DFT results

With ωB97X-D3(BJ), we obtain for gaseous In(NH2)3⁻ (doublet, anion of: triamidoindium) a zero-point energy correction of 1.984 eV. Calculations on gaseous ZnMe(NC4H8)⁺ (doublet, cation of: methyl(pyrrolidino)zinc) with ωB97X-D3(BJ) yield a zero-point energy correction of 4.200 eV. With ωB97X-D3(BJ), we obtain for gaseous Sn(NH2)4⁺ (doublet, cation of: tetraamidotin) a zero-point energy correction of 2.699 eV. With ωB97X-D3(BJ), we obtain for gaseous Zr(NMe2)4⁻ (doublet, anion of: tetrakis(dimethylamido)zirconium (TDMAZ)) (remark: the ion is at best metastable) a zero-point energy correction of 8.738 eV.